Calculated properties

## InGaZnO4 (R3m) with Nb on 6.25% of the Zn sites (7.7×10²⁰ cm⁻³), crystal with Ga and Zn in separate layers, periodic array of neutral dopants, at the undoped r2SCAN lattice, no spin-orbit coupling
TASK on r²SCAN geometries results
remark: not checked against measurements; dopant states pin the Fermi level, so the carrier count is an estimate
Fermi level relative to the conduction band minimum: 1.012 eV

## free-standing Hf₀.₅Zr₀.₅O₂ slab (parent phase: monoclinic P21/c, orientation: (001), cation layers: 6), Hf and Zr in alternate planes, with 2 HF taken up on each face per 27 Å² cell
r²SCAN+rVV10 results
remark: not checked against measurements; sensitive to the arrangement of H
average bond length of 2-fold coordinated F at the surface with the lower vacuum level: 2.13 Å
avg. F Bader charge (bound to 2 cations, lower-E_vac face): -0.77 e
average bond length of 2-fold coordinated O at the surface with the lower vacuum level: 1.99 Å
avg. O Bader charge (bound to 2 cations, lower-E_vac face): -1.24 e
average bond length of 3-fold coordinated O at the surface with the lower vacuum level: 2.10 Å
avg. O Bader charge (bound to 3 cations, lower-E_vac face): -1.31 e

## a-TiO₂ with an OH site density of 4.1 sites/nm², ethanol adsorbed, 1.46 nm² cell
transition-state theory on rev-vdW-DF2//r²SCAN+rVV10 results
remark: not checked against measurements; one patch of a glass that a learned potential made
Arrhenius parameter E_a of molecular desorption at 250 °C: 0.96 eV
log10 of the molecular desorption rate constant in s⁻¹ at 150 °C: 6.2
log10 of the molecular desorption rate constant in s⁻¹ at 250 °C: 8.4
log10 of the molecular desorption rate constant in s⁻¹ at 350 °C: 9.9
log10 of the molecular desorption rate constant in s⁻¹ at 450 °C: 10.9

## bare Cu(111), reaction AlMe3 → AlMe2* + Me* (AlMe3 = trimethylaluminium) at a full inhibitor layer of acetic acid (bound by AcOH → C2H3O2* + ½ H2; 6.7 per nm²), 1.48 nm² cell, gas at 10 Pa
transition-state theory on rev-vdW-DF2//r²SCAN+rVV10 results
remark: not checked against measurements; from a constrained structure, not a true saddle; the inhibitors move aside, over an unknown barrier; with estimated vibrations
log10 of the site-normalised net rate (s⁻¹) at 150 °C, parallel reactions not considered: -3.7
log10 of the site-normalised net rate (s⁻¹) at 250 °C, parallel reactions not considered: -3.0
log10 of the site-normalised net rate (s⁻¹) at 350 °C, parallel reactions not considered: -2.6